PBEsol gives Sn2Ge6Se3STe4 (space group Pm, No. 6) an energy of formation of -0.20 eV per atom.